Calculated properties

## ScInMnSe3 (Cmcm, no. 63), (110) surface, 3.7 Å thick film
HSE06 results
remark: not the ground state
ionization energy: 4.88 eV

## InAl4As3Sb2 (C2, no. 5), (100) surface, 9.4 Å thick film
r2SCAN results
remark: doubtful: this method may have relaxed the cell to another structure than the given one
ionization energy: 5.04 eV

## MgGaNO (Pca2_1, no. 29), (100) surface, 11.2 Å thick film
SOGGA results
ionization energy: 4.95 eV

## trigonal bismuth fluoride, (0001) surface, 3.6 Å thick film
HISS results
ionization energy: 9.79 eV

## VSiO3 (C2/c, no. 15), (001) surface, 9.9 Å thick film
HSE06 results
remark: not the ground state
ionization energy: 4.41 eV

## A-type gadolinia, (11-20) surface, 7.4 Å thick film
HSE06 results
ionization energy: 4.94 eV

## BaTeS3 (Pnma, no. 62), (001) surface, 16.5 Å thick film
SG4 results
ionization energy: 4.74 eV

## SnGe2Se2Te (Cmc2_1, no. 36), (100) surface, 8.7 Å thick film
HSE06 results
ionization energy: 4.84 eV

## MgCd4S5 (R3m), (11-20) surface, 8.2 Å film
EV93 results
ionization energy: 5.78 eV

## LaCN2F (P21/m), (110) surface, 6.3 Å film
PBEsol results
remark: doubtful: the cells may differ in a second way, such as a distortion that only some of them made, so their differences needn't come from the stated change
ionization energy: 5.50 eV

## Cs2MoOF5, (100) thin film, ~10 Å slab cut parallel to the {110} planes of the cubic parent structure
vdW-DF-cx results
ionization energy: 4.18 eV

## cubic calcium fluoride, (311) surface, 6.5 Å thick film
vdW-DF3-opt2 results
ionization energy: 8.34 eV
lab value: CaF2 (Fm-3m): ionisation energy 11.96 eV (printed as work function, counted from valence band top)

## Y2ScAlN4 (C2/m), (010) surface, 8.1 Å film
HSEsol results
ionization energy: 3.61 eV

## NaPSe3 (P-1, no. 2), (100) surface, 5.9 Å thick film
r2SCAN results
ionization energy: 5.72 eV

## CdZn3S3Te (Cm, no. 8), (010) surface, 5.9 Å thick film
r2SCAN results
ionization energy: 5.94 eV

## AsSeCl (P3m1, no. 156), 2D form, N = 2 layers
PBEsol+D3(BJ)+SOC results
remark: doubtful
ionization energy: 4.61 eV

## Cd3ZnS2Te2 (P3m1, no. 156), (11-20) surface, 8.5 Å thick film
HSE06 results
ionization energy: 6.10 eV

## In2AlAs2Sb (I-4m2, no. 119), (100) surface, 6.5 Å thick film
r2SCAN+SOC results
ionization energy: 4.87 eV

## Cu2MnSiS4 (I-42m, no. 121), (100) surface, 13.2 Å thick film
HSE06 results
ionization energy: 6.89 eV

## Ga4AlAs3Sb2 (R3m, no. 160), (11-20) surface, 8.3 Å thick film
PBEsol results
ionization energy: 4.85 eV

## SrNiF6 (R-3m, no. 166), (11-20) surface, 10.7 Å thick film
HSE06 results
ionization energy: 10.82 eV

## Rb2CaBr4 (C2/m, no. 12), (100) surface, 12.2 Å thick film
HLE17 results
ionization energy: 7.31 eV

## SiGe (Cm), (010) surface, 5.9 Å film, hydrogen-capped
HSE06@PBE results
ionization energy: 5.07 eV

## NaO2Br (P2_1/c, no. 14), (010) surface, 17.0 Å thick film
HISS results
ionization energy: 6.07 eV

## MgBeZnTe3 (P3m1, no. 156), (11-20) surface, 4.2 Å thick film
r2SCAN+D3(BJ) results
ionization energy: 5.96 eV

## Sn2NiF6 (P-3, no. 147), (10-10) surface, 10.1 Å thick film
HSE06 results
ionization energy: 7.01 eV

## PtGaS (P2_1, no. 4), (100) surface, 11.0 Å thick film
rev-vdW-DF2 results
ionization energy: 5.28 eV

## Sr2GaNbO6 (I4/m), (100) surface, 5.5 Å film
r2SCAN results
ionization energy: 5.13 eV

## Ag5F4Br (I4/m, no. 87), (100) surface, 11.7 Å thick film
HSE06 results
ionization energy: 6.24 eV

## LaPdP (P6_3/mmc, no. 194), (11-20) surface, 4.2 Å thick film
PBEsol results
ionization energy: 3.71 eV

## La2SnO5 (Pbam), (100) surface, 9.8 Å film
r2SCAN results
ionization energy: 5.96 eV

## Cs2VF4 (I4/mmm, no. 139), (001) surface, 21.9 Å thick film
HSE06 results
remark: not the ground state
ionization energy: 2.12 eV